Computed values

Calculations on one impact of a neutral 5 eV Cl atom on bare Si(100), with buckled dimers (p(2×2)) (incident along the normal, on a line that passes 1.79 Å from Si at the top and 0.84 Å from Si 1.4 Å below the top, slab at 0 K, depths below the host's highest atom, negative above it) with r2SCAN molecular dynamics (remark: one trajectory, not a mean) yield a kinetic energy (KE) of the bombarding particle after 59.3 fs of 2.36 eV, a kinetic energy (KE) of the bombarding particle after 80.6 fs of 1.45 eV, a kinetic energy (KE) of the bombarding particle after 109.8 fs of 0.40 eV, a kinetic energy (KE) of the bombarding particle after 151.8 fs of 0.34 eV, a kinetic energy (KE) of the bombarding particle after 193.8 fs of 0.43 eV and a kinetic energy (KE) of the bombarding particle after 235.8 fs of 0.39 eV. Calculations on one impact of a neutral 15 eV He atom on bare W(100) surface (perpendicular impact on a slab at 0 K, lateral offsets of 1.41 and 1.74 Å from two uppermost W atoms, depth positive below the highest host atom and negative above) with r2SCAN molecular dynamics (remark: one trajectory, not a mean) yield a kinetic energy (KE) of the bombarding particle after 0.5 fs of 14.94 eV, a kinetic energy (KE) of the bombarding particle after 2.9 fs of 14.81 eV, a kinetic energy (KE) of the bombarding particle after 5.4 fs of 14.44 eV, a kinetic energy (KE) of the bombarding particle after 7.8 fs of 13.54 eV, a kinetic energy (KE) of the bombarding particle after 10.5 fs of 11.01 eV and a kinetic energy (KE) of the bombarding particle after 13.5 fs of 8.51 eV. Calculations on one impact of a neutral 14.3 eV Xe atom on bare Pt(111) surface (incidence angle 45° from the surface normal, impact parameters 1.09 and 1.00 Å to two top-layer Pt atoms, slab at 0 K, depth measured from the topmost host atom, positive inward) with r2SCAN molecular dynamics (remark: one trajectory, not a mean) yield a kinetic energy (KE) of the bombarding particle after 1.3 fs of 14.35 eV, a kinetic energy (KE) of the bombarding particle after 16.5 fs of 14.39 eV, a kinetic energy (KE) of the bombarding particle after 30.6 fs of 14.41 eV, a kinetic energy (KE) of the bombarding particle after 44.8 fs of 14.29 eV, a kinetic energy (KE) of the bombarding particle after 59 fs of 13.84 eV and a kinetic energy (KE) of the bombarding particle after 73.7 fs of 11.71 eV.